DFT results

Compound; Space group; Theory; Hyperbolic bandwidth [eV]; Absorptive part ε_2 of the interband dielectric function averaged from 800 to 2500 nm
tetragonal Ca₂ScPd₂; P4/mbm, no. 127; r2SCAN meta-GGA; 0.00; 35
monoclinic PdAuGa₂; C2/m, no. 12; r2SCAN meta-GGA; 0.28; 20
orthorhombic Sr₃Pd₂Zn₃; Cmcm, no. 63; r2SCAN meta-GGA; 0.00; 40
tetragonal Nb₃Mo₂Au; P4/mmm, no. 123; r2SCAN meta-GGA; 0.00; 48
orthorhombic W₃Rh₅; Cmmm, no. 65; r2SCAN meta-GGA; 0.00; 69
Ca3Ni2In7; Cmmm; r2SCAN meta-GGA; 0.00; 47
tetragonal Pd₇AsP₂; I4/mmm, no. 139; r2SCAN meta-GGA; 0.05; 48
tetragonal TaCoGa₂; P4/mmm, no. 123; r2SCAN meta-GGA; 0.00; 39
tetragonal V₂CoRh; P4/mmm, no. 123; r2SCAN meta-GGA; 0.00; 41
AuSi; C2/m; r2SCAN meta-GGA; 0.02; 11
hexagonal Ba₂Mo₃As₃; P6̄m2, no. 187; r2SCAN meta-GGA; 0.22; 6.9
monoclinic La₅Cu₂Au₅; C2/m, no. 12; r2SCAN meta-GGA; 0.00; 46
tetragonal Nb₂W₃; I4/mmm, no. 139; r2SCAN meta-GGA; 0.00; 34
tetragonal Ba₂Rh₃PdSn₄; P4̄m2, no. 115; r2SCAN meta-GGA; 0.00; 36
orthorhombic AgZn₅Al₂; Pbam, no. 55; r2SCAN meta-GGA; 0.00; 43
monoclinic MgNi₃As₂; C2/m, no. 12; r2SCAN meta-GGA; 0.00; 37